Calculated properties

Crystal & Space group & Case & Functional & Remark & Co–C stretching force constant for the 4 nearest C neighbors [eV/Å²] \\
\hline
3C-carborundum & F$\bar{4}$3m, no. 216 & Co at the Si position, charge-neutral, 1 unpaired spin & PBEsol & rough, as its spin state depends on the k-points; rough, as an atom is too loosely held to be harmonic & 8.1 \\